PBE predicts that a two-dimensional (2D) nanosheet of AlI₄Li has a CBM depth below vacuum of 4.30 eV.
PBE+D3 gives a two-dimensional (2D) nanosheet of SSb₂Te₂ (remark: doubtful) a CBM depth below vacuum of 5.37 eV.
PBEsol predicts that a two-dimensional (2D) nanosheet of BiSbSe₂Te has a CBM depth below vacuum of 4.77 eV.
PBE predicts that a two-dimensional (2D) nanosheet of PtS₃SeSn (uniaxial ε = +6% along the shortest lattice translation) (remark: doubtful) has a CBM depth below vacuum of 5.08 eV.
HSE06@PBE predicts that a two-dimensional (2D) nanosheet of ordered Bi₂Se₀.₅Te₂.₅ (uniaxial ε = +2% along the shortest lattice translation) (remark: doubtful) has a CBM depth below vacuum of 4.64 eV.
LAK predicts that a two-dimensional (2D) nanosheet of ordered Mo₀.₂₅W₀.₇₅Se₂ (at the lattice parameters of MoW₃S₈) has a CBM depth below vacuum of 3.56 eV.
PBE+SOC gives a two-dimensional (2D) nanosheet of GaS (uniaxially strained in-plane by +0.75%, normal to a shortest lattice vector) a CBM depth below vacuum of 3.74 eV.
r2SCAN predicts that a two-dimensional (2D) nanosheet of ordered W₀.₅Mo₀.₅Se₂ has a CBM depth below vacuum of 3.74 eV.
LDA predicts that a two-dimensional (2D) nanosheet of CaH₂O₂ has a CBM depth below vacuum of 0.74 eV.
MS2 predicts that a two-dimensional (2D) nanosheet of O₂PbSn has a CBM depth below vacuum of 2.21 eV.
r2SCAN predicts that a two-dimensional (2D) nanosheet of AsGaSe₂Te (remark: doubtful) has a CBM depth below vacuum of 5.18 eV.
PBEsol gives a two-dimensional (2D) nanosheet of H₂MnO₂ (biaxial in-plane strain ε = -1%) a CBM depth below vacuum of 1.69 eV.
PBEsol gives a two-dimensional (2D) nanosheet of Ga₄In₂S₃Se₃ (remark: doubtful) a CBM depth below vacuum of 4.06 eV.
PBE predicts that a two-dimensional (2D) nanosheet of Bi₃SbTe₆ (uniaxial ε = -2.4% along the shortest lattice translation) has a CBM depth below vacuum of 4.35 eV.
HSE06 predicts that a sheet of Ga2TeSe (remark: doubtful) has a CBM depth below vacuum of 4.06 eV.
HSE06 gives a two-dimensional (2D) nanosheet of InSbSeTe₂ (at the lattice parameters of BiSbSeTe₂) a CBM depth below vacuum of 4.92 eV.
HSE06 predicts that a two-dimensional (2D) nanosheet of I₂Sn (at the lattice parameters of PbI₂) has a CBM depth below vacuum of 3.96 eV.
LDA gives a two-dimensional (2D) nanosheet of Bi₅SbSeTe₈ (uniaxial ε = -0.75% along the shortest lattice translation) a CBM depth below vacuum of 4.67 eV.
PBEsol gives a two-dimensional (2D) nanosheet of OSn (uniaxially strained in-plane by +2.4%, normal to a shortest lattice vector) a CBM depth below vacuum of 2.53 eV.
PBEsol predicts that a two-dimensional (2D) nanosheet of BiSb₃Se₆ (biaxial in-plane strain ε = +2.25%) has a CBM depth below vacuum of 5.29 eV.
PW91 predicts that a two-dimensional (2D) nanosheet of CrI₃ has a CBM depth below vacuum of 4.56 eV.
PBEsol gives a two-dimensional (2D) nanosheet of Bi₂Te₃ a CBM depth below vacuum of 4.44 eV.
WC gives a two-dimensional (2D) nanosheet of MoS₂ a CBM depth below vacuum of 4.20 eV.
PBEsol gives a sheet of SnCrTe3 a CBM depth below vacuum of 4.68 eV.